Relaxed structures from a DFT study of Si on C's site at the C core of the basal 90° Shockley partial in SiC (P63mc)

They can include metastable forms and reference structures, such as a clean host or a free molecule. Learned potentials proposed many of the starting structures, and made any amorphous part.

The defect in the dipole's cell (C447Si449, charge +2), relaxed in r2SCAN:
896
Lattice="19.5527 -20.1928 -1.5565 17.7566 20.1928 1.5522 0 0 12.3107" pbc="T T T"
C 8.896 -5.474 -0.056
C 17.568 -17.966 -0.014
Si 19.353 -17.339 -0.009
C 19.445 -15.448 -0.009
Si 15.932 -14.797 -0.011
Si 21.229 -14.817 -0.008
C 15.967 -12.907 -0.011
C 21.278 -12.917 -0.009
Si 14.204 -12.28 -0.012
Si 19.507 -12.286 -0.01
Si 24.842 -12.299 -0.012
C 14.207 -10.406 -0.013
C 19.521 -10.396 -0.01
C 24.863 -10.393 -0.009
Si 12.434 -9.801 -0.016
Si 17.745 -9.769 -0.011
Si 23.082 -9.75 -0.009
Si 28.43 -9.76 -0.01
C 12.423 -7.925 -0.024
C 17.728 -7.877 -0.012
C 23.078 -7.842 -0.008
C 28.442 -7.833 -0.005
Si 8.884 -7.348 -0.032
Si 14.189 -7.303 -0.017
Si 19.498 -7.243 -0.01
Si 24.86 -7.195 -0.006
Si 30.234 -7.207 -0.014
C 14.157 -5.427 -0.018
C 19.448 -5.353 -0.009
C 24.833 -5.285 -0.002
C 30.261 -5.291 -0.019
Si 10.674 -4.913 -0.031
Si 5.404 -4.791 -0.025
Si 15.904 -4.764 -0.013
Si 21.213 -4.706 -0.009
Si 32.079 -4.691 -0.011
Si 26.622 -4.617 0.032
C 10.701 -3.077 -0.033
C 5.497 -2.896 -0.015
C 15.816 -2.872 -0.009
C 21.099 -2.81 -0.012
C 32.16 -2.786 -0.017
Si 14.049 -2.282 -0.016
Si 3.768 -2.227 -0.004
Si 19.286 -2.2 -0.008
Si 24.648 -2.113 0.012
Si 30.372 -2.108 -0.029
C 13.874 -0.391 0.001
C 3.958 -0.331 0.019
C 19.071 -0.314 -0.005
C 35.995 -0.304 -0.009
Si 5.757 0.288 0.031
C 26.567 -2.683 0.092
Si 27.168 0.54 0.371
Si 9.732 -0.177 0.806
C 8.1 -2.914 1.394
Si 25.08 0.539 1.403
C 20.214 -17.978 1.534
Si 22.013 -17.352 1.541
C 22.106 -15.46 1.534
C 16.799 -15.433 1.527
Si 18.575 -14.807 1.528
Si 23.9 -14.835 1.534
C 13.322 -12.883 1.528
C 18.619 -12.912 1.528
C 23.946 -12.929 1.53
Si 16.854 -12.284 1.527
Si 22.17 -12.288 1.53
C 11.549 -10.409 1.525
C 16.862 -10.401 1.527
C 22.189 -10.39 1.53
C 27.537 -10.407 1.529
Si 9.774 -9.808 1.523
Si 15.089 -9.786 1.527
Si 20.408 -9.76 1.529
Si 25.757 -9.748 1.53
C 9.771 -7.934 1.511
C 15.073 -7.902 1.525
C 20.395 -7.861 1.53
C 25.763 -7.83 1.532
Si 11.547 -7.349 1.521
Si 16.836 -7.265 1.528
Si 22.171 -7.223 1.53
Si 27.55 -7.186 1.537
C 11.539 -5.482 1.518
C 6.265 -5.423 1.515
C 16.789 -5.379 1.53
C 22.126 -5.329 1.531
C 27.559 -5.268 1.548
Si 8.028 -4.867 1.461
Si 13.289 -4.824 1.522
Si 18.545 -4.73 1.53
Si 23.899 -4.674 1.534
Si 29.385 -4.656 1.534
C 2.885 -2.858 1.536
C 13.239 -2.94 1.527
C 18.433 -2.837 1.532
C 23.783 -2.78 1.536
C 29.454 -2.759 1.533
Si 11.497 -2.398 1.495
Si 6.357 -2.271 1.517
Si 16.641 -2.225 1.538
Si 21.95 -2.173 1.532
Si 33.111 -2.175 1.526
C 11.326 -0.525 1.52
C 1.316 -0.313 1.547
C 21.7 -0.291 1.53
C 33.351 -0.282 1.5
Si 19.906 0.329 1.539
Si 35.147 0.336 1.523
Si 29.921 0.394 1.524
C 8.773 2.095 1.545
C 19.726 2.221 1.541
Si 5.136 2.822 1.548
Si 16.157 2.817 1.545
Si 21.47 2.868 1.539
Si 31.85 2.893 1.544
C 10.643 4.603 1.543
C 5.228 4.711 1.546
C 16.06 4.705 1.544
C 21.393 4.754 1.545
C 31.915 4.78 1.543
Si 7.031 5.327 1.527
Si 12.446 5.287 1.545
Si 17.835 5.354 1.543
Si 28.421 5.459 1.548
C 7.067 7.237 1.537
C 12.427 7.202 1.545
C 17.793 7.25 1.544
C 23.116 7.29 1.547
C 28.422 7.325 1.542
Si 10.646 7.849 1.543
Si 16.007 7.865 1.545
Si 21.339 7.892 1.545
Si 26.648 7.918 1.548
C 10.654 9.765 1.546
C 16.003 9.76 1.545
C 21.329 9.774 1.543
C 26.643 9.784 1.539
Si 14.226 10.397 1.546
Si 19.556 10.4 1.544
Si 24.867 10.389 1.54
C 14.25 12.304 1.548
C 19.574 12.293 1.544
C 24.869 12.266 1.536
Si 16.037 12.928 1.547
Si 21.346 12.907 1.54
C 16.094 14.823 1.549
C 21.393 14.795 1.541
Si 17.886 15.451 1.547
Si 16.246 17.994 1.55
Si 27.662 -2.092 1.608
C 6.475 -0.386 1.614
C 16.416 -0.339 1.556
Si 3.104 0.313 1.554
Si 14.608 0.272 1.579
C 3.325 2.201 1.552
C 14.377 2.161 1.55
C 30.077 2.289 1.558
C 24.907 2.391 1.551
Si 10.699 2.686 1.554
Si 26.658 2.994 1.601
C 26.66 4.851 1.573
Si 23.144 5.408 1.551
C 17.999 17.348 1.551
C 28.152 -0.238 1.737
Si 8.113 0.281 2.094
Si 8.888 -7.345 3.044
C 8.896 -5.454 3.023
Si 8.931 -2.657 2.979
Si 24.689 -2.117 3.044
C 24.414 -0.234 3
C 30.814 -0.25 3.014
Si 22.561 0.363 3.048
C 17.562 -17.964 3.066
Si 19.348 -17.337 3.071
C 19.442 -15.446 3.069
Si 15.942 -14.783 3.067
Si 21.226 -14.815 3.071
C 15.974 -12.899 3.067
C 21.276 -12.916 3.069
Si 14.206 -12.282 3.068
Si 19.505 -12.286 3.068
Si 24.842 -12.295 3.069
C 14.209 -10.409 3.066
C 19.52 -10.395 3.068
C 24.863 -10.39 3.069
Si 12.437 -9.805 3.064
Si 17.744 -9.77 3.067
Si 28.431 -9.756 3.071
Si 23.081 -9.749 3.069
C 12.428 -7.934 3.059
C 17.726 -7.878 3.067
C 23.078 -7.841 3.069
C 28.442 -7.831 3.077
Si 14.189 -7.301 3.064
Si 19.496 -7.243 3.068
Si 24.861 -7.196 3.07
Si 30.234 -7.206 3.078
C 14.155 -5.423 3.066
C 19.445 -5.354 3.07
C 24.836 -5.287 3.07
C 30.263 -5.291 3.085
Si 10.677 -4.898 3.052
Si 5.408 -4.79 3.061
Si 15.899 -4.758 3.069
Si 21.21 -4.707 3.07
Si 32.086 -4.699 3.075
Si 26.625 -4.619 3.077
C 10.678 -2.989 3.052
C 5.508 -2.894 3.061
C 15.798 -2.862 3.075
C 21.092 -2.815 3.07
C 32.18 -2.804 3.078
C 26.575 -2.687 3.079
Si 14.019 -2.265 3.083
Si 3.766 -2.234 3.079
Si 19.282 -2.2 3.073
Si 30.41 -2.112 3.07
C 13.716 -0.384 3.13
C 3.914 -0.335 3.117
C 19.059 -0.316 3.071
C 35.986 -0.302 3.075
Si 0.479 0.325 3.093
Si 17.267 0.308 3.084
Si 32.555 0.36 3.052
C 11.634 2.079 3.098
C 6.021 2.168 3.096
C 17.071 2.2 3.08
C 22.354 2.25 3.08
C 32.702 2.255 3.076
C 27.521 2.379 3.148
Si 7.862 2.827 3.087
Si 13.447 2.767 3.09
Si 18.828 2.845 3.077
Si 24.069 2.934 3.101
Si 34.474 2.871 3.076
Si 29.271 2.999 3.092
C 7.92 4.697 3.072
C 13.361 4.662 3.084
C 18.737 4.731 3.08
C 24.027 4.807 3.101
C 29.294 4.853 3.082
Si 9.742 5.284 3.083
Si 15.149 5.328 3.083
Si 20.498 5.377 3.082
Si 25.779 5.449 3.107
Si 31.064 5.435 3.081
C 9.751 7.205 3.083
C 15.113 7.23 3.083
C 20.46 7.267 3.082
C 25.767 7.318 3.091
Si 7.969 7.871 3.081
Si 13.325 7.852 3.084
Si 18.679 7.88 3.082
Si 23.991 7.909 3.086
Si 29.308 7.916 3.082
C 13.327 9.758 3.084
C 18.671 9.768 3.082
C 23.983 9.781 3.08
Si 11.55 10.416 3.085
Si 16.896 10.398 3.083
Si 22.211 10.399 3.081
C 11.567 12.339 3.087
C 16.919 12.297 3.085
C 22.222 12.287 3.079
Si 13.364 12.948 3.085
Si 18.697 12.921 3.083
Si 23.993 12.88 3.072
C 13.411 14.848 3.086
C 18.754 14.813 3.085
Si 20.533 15.437 3.082
Si 15.218 15.466 3.087
C 15.324 17.364 3.087
Si 18.897 17.983 3.091
Si 11.841 0.189 3.175
Si 5.664 0.285 3.156
Si 27.872 0.566 3.442
Si 8.34 0.306 4.446
C 8.071 -2.993 4.523
Si 29.963 0.541 4.471
C 20.212 -17.975 4.609
Si 22.009 -17.347 4.618
C 22.103 -15.455 4.61
C 16.796 -15.434 4.606
Si 18.572 -14.807 4.608
Si 23.897 -14.831 4.612
C 13.319 -12.89 4.607
C 18.618 -12.912 4.607
C 23.944 -12.926 4.607
Si 16.853 -12.284 4.607
Si 22.169 -12.286 4.608
C 11.55 -10.41 4.603
C 16.861 -10.4 4.607
C 22.189 -10.389 4.607
C 27.537 -10.403 4.608
Si 9.774 -9.81 4.598
Si 15.088 -9.783 4.605
Si 20.408 -9.759 4.607
Si 25.758 -9.745 4.609
C 9.771 -7.938 4.583
C 15.071 -7.899 4.605
C 20.397 -7.859 4.607
C 25.762 -7.826 4.611
Si 11.544 -7.345 4.594
Si 16.835 -7.263 4.606
Si 22.174 -7.22 4.608
Si 27.545 -7.176 4.616
C 11.532 -5.476 4.592
C 6.26 -5.443 4.593
C 16.786 -5.377 4.608
C 22.133 -5.323 4.608
C 27.537 -5.243 4.627
Si 8.023 -4.891 4.579
Si 13.279 -4.815 4.605
Si 18.542 -4.729 4.609
Si 23.91 -4.666 4.607
Si 29.34 -4.605 4.61
C 2.888 -2.858 4.618
C 13.216 -2.931 4.613
C 18.429 -2.836 4.611
C 23.817 -2.764 4.599
C 29.337 -2.632 4.605
Si 11.465 -2.381 4.648
Si 6.372 -2.273 4.603
Si 16.637 -2.222 4.615
Si 21.963 -2.171 4.601
Si 33.122 -2.176 4.609
C 1.333 -0.313 4.644
C 16.42 -0.336 4.618
C 21.702 -0.291 4.578
C 33.351 -0.283 4.607
Si 14.615 0.279 4.634
Si 19.906 0.33 4.598
Si 35.144 0.338 4.617
Si 25.121 0.39 4.599
C 3.34 2.199 4.644
C 8.773 2.154 4.581
C 14.393 2.169 4.62
C 19.721 2.222 4.614
C 24.955 2.289 4.632
C 30.134 2.392 4.621
Si 10.68 2.699 4.626
Si 16.163 2.822 4.618
Si 21.464 2.869 4.616
Si 31.883 2.936 4.617
C 10.647 4.621 4.622
C 5.235 4.708 4.634
C 16.066 4.71 4.62
C 21.39 4.756 4.62
C 26.658 4.838 4.649
C 31.934 4.809 4.618
Si 7.035 5.336 4.629
Si 12.448 5.295 4.623
Si 17.838 5.357 4.619
Si 23.138 5.422 4.627
Si 28.421 5.448 4.631
C 7.068 7.245 4.624
C 12.43 7.21 4.623
C 17.795 7.252 4.621
C 23.112 7.298 4.624
C 28.422 7.319 4.623
Si 10.648 7.857 4.622
Si 16.009 7.868 4.621
Si 21.337 7.896 4.621
Si 26.649 7.916 4.626
C 10.654 9.77 4.623
C 16.004 9.763 4.621
C 21.327 9.776 4.619
C 26.643 9.783 4.615
Si 14.226 10.401 4.622
Si 19.555 10.401 4.621
Si 24.868 10.39 4.617
C 14.249 12.308 4.624
C 19.574 12.294 4.621
C 24.871 12.271 4.61
Si 16.038 12.929 4.623
Si 21.347 12.908 4.619
C 16.094 14.824 4.625
C 21.395 14.797 4.619
Si 17.886 15.453 4.625
C 17.999 17.351 4.63
Si 16.243 17.995 4.629
Si 27.382 -2.063 4.674
C 6.584 -0.379 4.665
Si 3.134 0.311 4.676
Si 5.159 2.812 4.658
Si 26.665 2.976 4.675
C 11.038 -0.555 4.824
C 26.894 -0.231 4.8
C 9.509 -0.553 5.544
Si 9.001 -2.377 6.003
C 17.564 -17.965 6.14
Si 19.348 -17.336 6.145
C 19.442 -15.445 6.146
Si 15.931 -14.797 6.144
Si 21.225 -14.813 6.147
C 15.967 -12.907 6.145
C 21.276 -12.914 6.146
Si 14.204 -12.281 6.144
Si 19.505 -12.285 6.146
Si 24.843 -12.296 6.145
C 14.206 -10.407 6.143
C 19.52 -10.394 6.145
C 24.863 -10.391 6.146
Si 12.434 -9.801 6.143
Si 17.745 -9.769 6.145
Si 28.431 -9.756 6.147
Si 23.082 -9.749 6.146
C 12.422 -7.925 6.139
C 17.728 -7.876 6.144
C 23.078 -7.841 6.147
Si 8.887 -7.361 6.124
Si 14.185 -7.295 6.143
Si 19.498 -7.242 6.146
Si 24.86 -7.194 6.149
Si 30.234 -7.206 6.142
C 8.9 -5.502 6.099
C 14.148 -5.416 6.147
C 19.448 -5.352 6.146
C 30.261 -5.29 6.136
Si 10.661 -4.901 6.14
Si 5.405 -4.803 6.135
Si 15.896 -4.756 6.148
Si 21.213 -4.705 6.146
Si 32.079 -4.691 6.144
C 10.669 -3.066 6.146
C 5.497 -2.912 6.127
C 21.099 -2.81 6.142
C 32.16 -2.786 6.138
Si 19.286 -2.198 6.146
Si 30.371 -2.108 6.127
C 19.07 -0.312 6.147
C 24.237 -0.259 6.103
C 30.634 -0.216 6.078
Si 22.496 0.354 6.127
Si 32.485 0.37 6.123
C 11.686 2.115 6.149
C 28.442 -7.83 6.151
C 24.834 -5.284 6.153
Si 26.622 -4.616 6.188
C 15.797 -2.864 6.153
C 26.567 -2.683 6.247
Si 14.022 -2.262 6.158
Si 3.783 -2.23 6.161
Si 24.649 -2.113 6.167
C 13.802 -0.374 6.174
C 4.041 -0.336 6.219
C 35.996 -0.304 6.15
Si 12.012 0.225 6.212
Si 0.475 0.327 6.169
Si 17.263 0.31 6.157
C 6.08 2.156 6.198
C 17.069 2.202 6.159
C 22.344 2.25 6.15
C 32.688 2.256 6.154
C 27.51 2.358 6.227
Si 7.93 2.768 6.155
Si 13.47 2.793 6.155
Si 18.828 2.843 6.156
Si 24.064 2.938 6.154
Si 29.263 2.948 6.175
Si 34.467 2.868 6.157
C 7.941 4.672 6.158
C 13.378 4.683 6.16
C 18.738 4.731 6.159
C 24.024 4.809 6.158
C 29.288 4.822 6.168
Si 9.751 5.294 6.161
Si 15.159 5.338 6.159
Si 20.499 5.377 6.16
Si 25.779 5.446 6.18
Si 31.058 5.423 6.16
C 9.752 7.214 6.161
C 15.12 7.237 6.16
C 20.46 7.267 6.16
C 25.766 7.316 6.167
Si 7.971 7.878 6.162
Si 13.332 7.859 6.16
Si 18.68 7.88 6.16
Si 23.991 7.908 6.162
Si 29.308 7.917 6.16
C 13.331 9.762 6.161
C 18.67 9.768 6.159
C 23.983 9.78 6.156
Si 11.553 10.414 6.163
Si 16.895 10.399 6.161
Si 22.209 10.396 6.158
C 11.573 12.329 6.166
C 16.918 12.298 6.162
C 22.219 12.281 6.156
Si 13.367 12.946 6.166
Si 18.697 12.921 6.161
Si 23.989 12.87 6.152
C 13.417 14.845 6.168
C 18.753 14.813 6.162
Si 20.534 15.436 6.162
Si 15.221 15.465 6.166
C 15.331 17.363 6.168
Si 18.9 17.983 6.174
Si 5.905 0.261 6.275
Si 27.168 0.54 6.526
Si 9.434 0.222 7.38
C 8.077 -3.023 7.521
Si 8.032 -4.877 7.618
Si 25.08 0.539 7.559
C 8.965 2.106 7.605
C 20.209 -17.976 7.683
Si 22.008 -17.348 7.686
C 22.103 -15.456 7.685
C 16.798 -15.433 7.683
Si 18.573 -14.806 7.684
Si 23.898 -14.833 7.681
C 13.322 -12.884 7.683
C 18.619 -12.911 7.684
C 23.944 -12.928 7.683
Si 16.853 -12.284 7.683
Si 22.169 -12.287 7.685
C 11.549 -10.412 7.681
C 16.861 -10.401 7.682
C 22.189 -10.39 7.685
C 27.538 -10.407 7.686
Si 9.774 -9.81 7.68
Si 15.089 -9.785 7.681
Si 20.408 -9.76 7.684
Si 25.759 -9.749 7.686
C 9.77 -7.94 7.668
C 15.073 -7.902 7.679
C 20.396 -7.861 7.684
C 25.763 -7.83 7.688
Si 11.54 -7.337 7.681
Si 16.836 -7.264 7.682
Si 22.172 -7.223 7.686
Si 27.55 -7.185 7.694
C 11.523 -5.472 7.683
C 6.26 -5.446 7.669
C 16.789 -5.378 7.683
C 22.127 -5.329 7.686
C 27.559 -5.267 7.704
Si 13.263 -4.8 7.682
Si 18.544 -4.729 7.684
Si 23.899 -4.673 7.689
Si 29.385 -4.656 7.689
C 2.888 -2.865 7.691
C 13.19 -2.907 7.692
C 18.434 -2.836 7.685
C 23.784 -2.779 7.691
C 29.454 -2.759 7.689
Si 6.371 -2.35 7.676
Si 11.425 -2.321 7.679
Si 16.641 -2.221 7.689
Si 21.952 -2.173 7.686
Si 33.11 -2.175 7.681
C 11.182 -0.431 7.733
C 1.332 -0.314 7.703
C 16.419 -0.335 7.702
C 21.702 -0.29 7.683
C 33.348 -0.282 7.654
Si 3.133 0.312 7.718
Si 14.61 0.282 7.719
Si 19.908 0.33 7.69
Si 35.142 0.337 7.676
Si 29.92 0.394 7.679
C 3.333 2.202 7.708
C 14.387 2.173 7.703
C 19.725 2.223 7.695
C 30.076 2.289 7.713
C 24.907 2.391 7.706
Si 5.155 2.813 7.709
Si 10.756 2.764 7.684
Si 16.161 2.823 7.699
Si 21.47 2.869 7.694
Si 31.849 2.893 7.699
C 5.233 4.709 7.702
C 10.684 4.66 7.697
C 16.066 4.711 7.699
C 21.393 4.754 7.7
C 31.914 4.779 7.698
C 26.66 4.851 7.729
Si 7.038 5.33 7.689
Si 12.468 5.317 7.7
Si 17.838 5.357 7.698
Si 23.144 5.408 7.706
Si 28.421 5.458 7.703
C 7.068 7.242 7.697
C 12.44 7.224 7.7
C 17.795 7.252 7.699
C 23.116 7.29 7.702
C 28.422 7.325 7.698
Si 10.651 7.857 7.701
Si 16.01 7.869 7.7
Si 21.339 7.891 7.699
Si 26.649 7.917 7.703
C 10.655 9.771 7.703
C 16.004 9.763 7.701
C 21.328 9.772 7.697
C 26.643 9.783 7.693
Si 14.227 10.4 7.702
Si 19.555 10.398 7.699
Si 24.866 10.386 7.695
C 14.25 12.306 7.704
C 19.572 12.291 7.699
C 24.868 12.261 7.689
Si 16.038 12.928 7.702
Si 21.345 12.903 7.697
C 16.095 14.823 7.704
C 21.391 14.789 7.696
Si 17.887 15.45 7.703
C 18 17.347 7.709
Si 16.247 17.994 7.707
Si 27.662 -2.092 7.763
Si 26.658 2.994 7.757
C 6.74 -0.513 7.895
C 28.152 -0.238 7.893
C 8.263 -0.52 8.602
Si 8.821 -2.351 9.058
C 17.562 -17.965 9.22
Si 19.348 -17.337 9.222
C 19.441 -15.446 9.223
Si 15.942 -14.783 9.223
Si 21.226 -14.815 9.223
C 15.974 -12.899 9.223
C 21.276 -12.916 9.224
Si 14.206 -12.283 9.223
Si 19.505 -12.286 9.224
Si 24.846 -12.303 9.221
C 14.208 -10.409 9.221
C 19.52 -10.396 9.223
C 24.865 -10.396 9.224
Si 12.436 -9.804 9.218
Si 17.744 -9.771 9.222
Si 23.083 -9.752 9.224
Si 28.431 -9.759 9.226
C 12.427 -7.933 9.212
C 17.728 -7.879 9.221
C 23.079 -7.843 9.225
C 28.442 -7.832 9.233
Si 8.884 -7.344 9.201
Si 14.188 -7.299 9.214
Si 19.497 -7.244 9.223
Si 24.861 -7.196 9.226
Si 30.234 -7.207 9.234
C 8.885 -5.478 9.177
C 14.154 -5.421 9.211
C 19.447 -5.354 9.223
C 24.836 -5.288 9.226
C 30.262 -5.291 9.241
Si 5.405 -4.811 9.217
Si 10.63 -4.846 9.198
Si 15.898 -4.757 9.22
Si 21.212 -4.708 9.224
Si 32.086 -4.699 9.23
Si 26.625 -4.619 9.233
C 5.498 -2.93 9.224
C 10.586 -2.949 9.201
C 15.802 -2.863 9.224
C 21.095 -2.815 9.224
C 32.179 -2.804 9.233
C 26.575 -2.687 9.235
Si 14.025 -2.261 9.225
Si 3.777 -2.242 9.23
Si 19.286 -2.2 9.224
Si 24.689 -2.117 9.2
Si 30.409 -2.113 9.226
C 19.065 -0.316 9.222
C 35.981 -0.302 9.224
C 24.414 -0.234 9.156
C 30.813 -0.25 9.17
Si 0.472 0.326 9.237
Si 17.275 0.31 9.229
Si 22.561 0.363 9.203
Si 32.553 0.36 9.207
C 6.049 2.14 9.228
C 11.668 2.106 9.247
C 17.072 2.202 9.236
C 22.353 2.25 9.235
C 32.701 2.254 9.231
Si 7.921 2.736 9.156
Si 13.461 2.783 9.245
Si 18.829 2.846 9.233
Si 34.472 2.871 9.231
Si 29.271 2.999 9.248
C 7.941 4.648 9.201
C 13.374 4.676 9.24
C 18.738 4.732 9.237
C 29.294 4.852 9.238
Si 9.751 5.281 9.231
Si 15.156 5.335 9.239
Si 20.499 5.377 9.238
Si 31.065 5.434 9.237
C 9.752 7.205 9.239
C 15.118 7.235 9.239
C 20.46 7.267 9.238
C 25.767 7.317 9.246
Si 7.972 7.87 9.237
Si 13.33 7.858 9.241
Si 18.68 7.88 9.238
Si 23.991 7.908 9.241
Si 29.308 7.915 9.237
C 13.329 9.762 9.242
C 18.67 9.767 9.238
C 23.983 9.778 9.235
Si 11.551 10.417 9.242
Si 16.895 10.398 9.24
Si 22.209 10.394 9.236
C 11.567 12.34 9.244
C 16.918 12.297 9.241
C 22.218 12.278 9.234
Si 13.364 12.948 9.242
Si 18.697 12.919 9.239
Si 23.989 12.872 9.229
C 13.41 14.848 9.241
C 18.753 14.81 9.24
Si 20.534 15.431 9.238
Si 15.218 15.465 9.242
C 15.323 17.364 9.242
Si 18.902 17.982 9.246
C 13.758 -0.376 9.269
C 3.962 -0.343 9.258
Si 11.912 0.21 9.288
Si 5.752 0.25 9.286
C 27.521 2.379 9.303
Si 24.069 2.934 9.256
C 24.027 4.807 9.256
Si 25.779 5.448 9.262
Si 27.871 0.566 9.598
Si 8.33 0.23 10.391
C 8.057 -3.001 10.649
Si 29.963 0.541 10.627
C 9.769 -7.935 10.743
Si 11.541 -7.337 10.74
C 11.527 -5.47 10.728
Si 8.019 -4.871 10.704
Si 13.282 -4.825 10.75
Si 11.488 -2.411 10.737
C 21.701 -0.291 10.733
C 8.766 2.079 10.697
C 20.212 -17.977 10.76
Si 22.01 -17.349 10.762
C 22.105 -15.458 10.762
C 16.797 -15.435 10.762
Si 18.574 -14.808 10.764
Si 23.899 -14.835 10.757
C 13.319 -12.89 10.762
C 18.619 -12.913 10.763
C 23.945 -12.931 10.759
Si 16.854 -12.284 10.763
Si 22.17 -12.288 10.762
C 11.548 -10.409 10.758
C 16.862 -10.401 10.762
C 22.189 -10.391 10.763
C 27.537 -10.411 10.761
Si 9.774 -9.807 10.755
Si 15.089 -9.784 10.758
Si 20.409 -9.76 10.762
Si 25.759 -9.75 10.763
C 15.073 -7.901 10.755
C 20.398 -7.86 10.762
C 25.762 -7.829 10.766
Si 16.836 -7.265 10.759
Si 22.175 -7.221 10.763
Si 27.545 -7.177 10.772
C 6.258 -5.449 10.753
C 16.79 -5.38 10.758
C 22.133 -5.324 10.763
C 27.536 -5.244 10.783
Si 18.545 -4.731 10.761
Si 23.91 -4.667 10.763
Si 29.339 -4.605 10.766
C 2.885 -2.863 10.768
C 13.235 -2.948 10.753
C 18.436 -2.838 10.763
C 23.817 -2.764 10.754
C 29.336 -2.632 10.761
Si 6.37 -2.284 10.759
Si 16.648 -2.225 10.762
Si 21.962 -2.171 10.757
Si 33.121 -2.176 10.763
Si 27.382 -2.063 10.83
C 6.598 -0.392 10.841
C 1.32 -0.314 10.778
C 16.445 -0.338 10.766
C 33.351 -0.283 10.761
Si 3.113 0.311 10.788
Si 14.655 0.28 10.769
Si 19.905 0.329 10.754
Si 35.143 0.337 10.769
Si 25.12 0.39 10.755
C 3.332 2.2 10.778
C 14.395 2.169 10.781
C 19.72 2.221 10.771
C 24.954 2.289 10.788
C 30.134 2.391 10.777
Si 10.675 2.673 10.759
Si 5.152 2.811 10.769
Si 16.166 2.824 10.777
Si 21.463 2.868 10.772
Si 31.883 2.936 10.773
Si 26.665 2.976 10.831
C 10.644 4.603 10.775
C 5.234 4.703 10.772
C 16.067 4.71 10.778
C 21.39 4.755 10.776
C 26.658 4.838 10.804
C 31.934 4.808 10.774
Si 7.043 5.302 10.758
Si 12.444 5.288 10.775
Si 17.839 5.357 10.777
Si 23.138 5.421 10.783
Si 28.421 5.447 10.787
C 7.072 7.223 10.772
C 12.428 7.205 10.777
C 17.795 7.251 10.777
C 23.112 7.298 10.78
C 28.422 7.318 10.778
Si 10.646 7.849 10.778
Si 16.009 7.867 10.778
Si 21.337 7.894 10.777
Si 26.649 7.916 10.782
C 10.654 9.766 10.78
C 16.004 9.762 10.779
C 21.326 9.773 10.776
C 26.643 9.782 10.772
Si 14.226 10.4 10.78
Si 19.554 10.398 10.777
Si 24.867 10.388 10.773
C 14.249 12.307 10.781
C 19.571 12.29 10.777
C 24.868 12.264 10.767
Si 16.037 12.928 10.78
Si 21.344 12.901 10.774
C 16.093 14.823 10.78
C 21.389 14.785 10.774
Si 17.886 15.451 10.779
C 17.998 17.349 10.782
Si 16.242 17.994 10.781
C 11.179 -0.575 10.88
C 26.893 -0.231 10.955
C 9.683 -0.568 11.375
Si 9.022 -2.444 12.09
C 30.636 -0.216 12.234
C 24.236 -0.259 12.259
Si 12.126 0.198 12.303
Si 0.473 0.325 12.315
Si 17.265 0.307 12.316
Si 22.495 0.353 12.284
Si 32.487 0.37 12.279
C 11.655 2.069 12.312
C 6.02 2.161 12.322
C 17.069 2.199 12.317
C 22.344 2.249 12.306
C 32.69 2.256 12.31
Si 7.862 2.719 12.267
Si 13.46 2.782 12.316
Si 18.828 2.842 12.313
Si 24.064 2.938 12.309
Si 29.263 2.948 12.331
Si 34.469 2.867 12.313
C 7.932 4.634 12.304
C 13.365 4.668 12.316
C 18.737 4.729 12.315
C 24.024 4.809 12.314
C 29.288 4.822 12.324
Si 9.739 5.264 12.309
Si 15.153 5.331 12.315
Si 20.499 5.376 12.316
Si 25.779 5.446 12.336
Si 31.058 5.423 12.315
C 9.749 7.194 12.316
C 15.115 7.231 12.316
C 20.46 7.266 12.317
C 25.766 7.316 12.323
Si 13.325 7.849 12.316
Si 7.971 7.866 12.311
Si 18.68 7.879 12.317
Si 23.991 7.908 12.319
Si 29.307 7.917 12.314
C 13.329 9.755 12.318
C 18.67 9.767 12.317
C 23.983 9.779 12.313
Si 11.552 10.41 12.319
Si 16.895 10.397 12.318
Si 22.209 10.395 12.314
C 11.573 12.327 12.321
C 16.917 12.297 12.318
C 22.218 12.279 12.313
Si 13.367 12.945 12.321
Si 18.696 12.919 12.316
Si 23.988 12.871 12.307
C 13.416 14.845 12.323
C 18.752 14.811 12.318
Si 20.532 15.433 12.314
Si 15.221 15.464 12.321
C 15.33 17.363 12.322
Si 18.898 17.982 12.322
C 27.51 2.358 12.382
